Calculated properties

At the DFT (r2SCAN) level, SrNi3Ga2 [P6/mmm] shows a plasma frequency of 4.51 eV, a rms Fermi velocity of 7.01 ×10⁵ m/s, a resistivity times mean free path of 18.4 ×10⁻¹⁶ Ω m², a lowest plasma frequency of 2.33 eV, a highest plasma frequency of 7.09 eV and a resistivity times mean free path along best axis of 8.05 ×10⁻¹⁶ Ω m².

At the DFT (r2SCAN) level, Sr4Pt [Pm-3m] shows a plasma frequency of 2.90 eV, a rms Fermi velocity of 4.65 ×10⁵ m/s and a resistivity times mean free path of 29.5 ×10⁻¹⁶ Ω m².